Crystal, Space group, Theory, Result
Pr3Mn2Sb3O14, R-3m, r2SCAN+U, principal component of the electric field gradient at the antimony site -15.5 ×10²¹ V/m²; EFG asymmetry parameter η at the Sb site 0.03; Sb quadrupolar coupling magnitude 204 MHz; highest zero-field quadrupole resonance frequency of the Sb nuclei 61.2 MHz
intermetallic Ni5PdZn6, Cmmm, DFT-r2SCAN, principal component of the electric field gradient at the palladium site 4.77 ×10²¹ V/m²; EFG asymmetry parameter η at the Pd site 0.08; Pd quadrupolar coupling magnitude 76.2 MHz; highest zero-field quadrupole resonance frequency of the Pd nuclei 22.8 MHz
AcGaHfO5, C2/c, DFT-r2SCAN, principal component of the electric field gradient at the hafnium site -28.9 ×10²¹ V/m²; EFG asymmetry parameter η at the Hf site 0.26; Hf quadrupolar coupling magnitude 2352 MHz; highest zero-field quadrupole resonance frequency of the Hf nuclei 500 MHz
scandium niobium germanide ScNb2Ge2, P4/mbm, DFT-r2SCAN, principal component of the electric field gradient at the scandium site -1.97 ×10²¹ V/m²; EFG asymmetry parameter η at the Sc site 0.00; Sc quadrupolar coupling magnitude 10.5 MHz; highest zero-field quadrupole resonance frequency of the Sc nuclei 2.24 MHz; principal component of the electric field gradient at the niobium site -0.92 ×10²¹ V/m²; EFG asymmetry parameter η at the Nb site 0.18
vanadium molybdenum arsenide VMoAs4, Cm, DFT-r2SCAN, principal component of the electric field gradient at the vanadium site -2.52 ×10²¹ V/m²; EFG asymmetry parameter η at the V site 0.85; V quadrupolar coupling magnitude 3.17 MHz; highest zero-field quadrupole resonance frequency of the V nuclei 0.626 MHz; principal component of the electric field gradient at the molybdenum site 5.67 ×10²¹ V/m²; EFG asymmetry parameter η at the Mo site 0.77
intermetallic Zr3TaFe4, P4/mmm, DFT-r2SCAN, principal component of the electric field gradient at the tantalum site -5.28 ×10²¹ V/m²; EFG asymmetry parameter η at the Ta site 0.76; Ta quadrupolar coupling magnitude 405 MHz; highest zero-field quadrupole resonance frequency of the Ta nuclei 81.3 MHz
AgCuOTe, P4/nmm, DFT-r2SCAN, principal component of the electric field gradient at the oxygen site -8.75 ×10²¹ V/m²; EFG asymmetry parameter η at the O site 0.00; O quadrupolar coupling magnitude 5.42 MHz; highest zero-field quadrupole resonance frequency of the O nuclei 1.63 MHz; principal component of the electric field gradient at the tellurium site -30.8 ×10²¹ V/m²; EFG asymmetry parameter η at the Te site 0.02
intermetallic Sr3Cu4Ga4, I-43m, DFT-r2SCAN, principal component of the electric field gradient at the strontium site -8.50 ×10²¹ V/m²; EFG asymmetry parameter η at the Sr site 0.00; Sr quadrupolar coupling magnitude 62.7 MHz; highest zero-field quadrupole resonance frequency of the Sr nuclei 10.4 MHz; principal component of the electric field gradient at the copper site -0.82 ×10²¹ V/m²; EFG asymmetry parameter η at the Cu site 0.00
strontium tungsten nitride Sr3WN3, P63/m, DFT-r2SCAN, principal component of the electric field gradient at the strontium site 3.96 ×10²¹ V/m²; EFG asymmetry parameter η at the Sr site 0.25; Sr quadrupolar coupling magnitude 29.2 MHz; highest zero-field quadrupole resonance frequency of the Sr nuclei 4.85 MHz; principal component of the electric field gradient at the tungsten site 78.6 ×10²¹ V/m²; EFG asymmetry parameter η at the W site 0.00
intermetallic VCoNiZn, P4mm, DFT-r2SCAN, principal component of the electric field gradient at the zinc site -3.07 ×10²¹ V/m²; EFG asymmetry parameter η at the Zn site 0.00; Zn quadrupolar coupling magnitude 9.07 MHz; highest zero-field quadrupole resonance frequency of the Zn nuclei 2.72 MHz
Sc2CoRhGa4, Amm2, DFT-r2SCAN, principal component of the electric field gradient at the cobalt site 2.79 ×10²¹ V/m²; EFG asymmetry parameter η at the Co site 0.10; Co quadrupolar coupling magnitude 28.4 MHz; highest zero-field quadrupole resonance frequency of the Co nuclei 6.08 MHz; principal component of the electric field gradient at the rhodium site -3.36 ×10²¹ V/m²; EFG asymmetry parameter η at the Rh site 0.67
lithium copper fluoride Li2CuF6, Pnnm, DFT-r2SCAN, principal component of the electric field gradient at the lithium site -0.066 ×10²¹ V/m²; EFG asymmetry parameter η at the Li site 0.67; Li quadrupolar coupling magnitude 0.064 MHz; highest zero-field quadrupole resonance frequency of the Li nuclei 0.034 MHz; principal component of the electric field gradient at the copper site 12.0 ×10²¹ V/m²; EFG asymmetry parameter η at the Cu site 0.06
intermetallic Mg2Co2In, Immm, DFT-r2SCAN, principal component of the electric field gradient at the magnesium site 1.13 ×10²¹ V/m²; EFG asymmetry parameter η at the Mg site 0.75; Mg quadrupolar coupling magnitude 5.43 MHz; highest zero-field quadrupole resonance frequency of the Mg nuclei 1.50 MHz; principal component of the electric field gradient at the cobalt site -3.20 ×10²¹ V/m²; EFG asymmetry parameter η at the Co site 0.04
Ti5RhPt2, P-4m2, DFT-r2SCAN, principal component of the electric field gradient at the rhodium site 17.1 ×10²¹ V/m²; EFG asymmetry parameter η at the Rh site 0.00
intermetallic Ti4Ta2WMo2, P-1, DFT-r2SCAN, principal component of the electric field gradient at the molybdenum site -4.60 ×10²¹ V/m²; EFG asymmetry parameter η at the Mo site 0.19; Mo quadrupolar coupling magnitude 2.45 MHz; highest zero-field quadrupole resonance frequency of the Mo nuclei 0.728 MHz
CsAmCl3, P4/mbm, r2SCAN+rVV10, principal component of the electric field gradient at the cesium site 6.69 ×10²¹ V/m²; EFG asymmetry parameter η at the Cs site 0.61; Cs quadrupolar coupling magnitude 0.555 MHz; highest zero-field quadrupole resonance frequency of the Cs nuclei 0.114 MHz
intermetallic Ca3Ni4In2, C2/m, DFT-r2SCAN, principal component of the electric field gradient at the indium site 18.9 ×10²¹ V/m²; EFG asymmetry parameter η at the In site 0.14; In quadrupolar coupling magnitude 352 MHz; highest zero-field quadrupole resonance frequency of the In nuclei 58.6 MHz
C16H14Br2CuN2O4, C2/c, r2SCAN+rVV10, principal component of the electric field gradient at the nitrogen site 9.19 ×10²¹ V/m²; EFG asymmetry parameter η at the N site 0.51; N quadrupolar coupling magnitude 4.54 MHz; highest zero-field quadrupole resonance frequency of the N nuclei 3.99 MHz; principal component of the electric field gradient at the copper site -4.92 ×10²¹ V/m²; EFG asymmetry parameter η at the Cu site 0.84
scandium zinc germanide Sc4Zn3Ge, R-3m, DFT-r2SCAN, principal component of the electric field gradient at the germanium site -0.77 ×10²¹ V/m²; EFG asymmetry parameter η at the Ge site 0.00; Ge quadrupolar coupling magnitude 3.66 MHz; highest zero-field quadrupole resonance frequency of the Ge nuclei 0.610 MHz
lanthanum tungsten carbide La2WC2, P42/mnm, DFT-r2SCAN, principal component of the electric field gradient at the lanthanum site -17.9 ×10²¹ V/m²; EFG asymmetry parameter η at the La site 0.46; La quadrupolar coupling magnitude 89.0 MHz; highest zero-field quadrupole resonance frequency of the La nuclei 18.7 MHz; principal component of the electric field gradient at the tungsten site -22.6 ×10²¹ V/m²; EFG asymmetry parameter η at the W site 0.56
calcium nickel palladium arsenide Ca2NiPd3As4, P-4m2, DFT-r2SCAN, principal component of the electric field gradient at the calcium site 0.60 ×10²¹ V/m²; EFG asymmetry parameter η at the Ca site 0.03; Ca quadrupolar coupling magnitude 0.595 MHz; highest zero-field quadrupole resonance frequency of the Ca nuclei 0.128 MHz; principal component of the electric field gradient at the nickel site -0.29 ×10²¹ V/m²; EFG asymmetry parameter η at the Ni site 0.00
KNa2YBr6, R3, r2SCAN+rVV10, principal component of the electric field gradient at the potassium site 0.64 ×10²¹ V/m²; EFG asymmetry parameter η at the K site 0.00; K quadrupolar coupling magnitude 0.926 MHz; highest zero-field quadrupole resonance frequency of the K nuclei 0.463 MHz; principal component of the electric field gradient at the yttrium site -0.35 ×10²¹ V/m²; EFG asymmetry parameter η at the Y site 0.00
intermetallic YZnAl, Ima2, DFT-r2SCAN, principal component of the electric field gradient at the yttrium site -3.89 ×10²¹ V/m²; EFG asymmetry parameter η at the Y site 0.47; principal component of the electric field gradient at the zinc site 4.34 ×10²¹ V/m²; EFG asymmetry parameter η at the Zn site 0.40; Zn quadrupolar coupling magnitude 12.8 MHz; highest zero-field quadrupole resonance frequency of the Zn nuclei 3.73 MHz
C16H10I2O2, C2/c, r2SCAN+rVV10, principal component of the electric field gradient at the oxygen site -17.7 ×10²¹ V/m²; EFG asymmetry parameter η at the O site 0.29; O quadrupolar coupling magnitude 11.0 MHz; highest zero-field quadrupole resonance frequency of the O nuclei 3.24 MHz; principal component of the electric field gradient at the iodine site 116 ×10²¹ V/m²; EFG asymmetry parameter η at the I site 0.09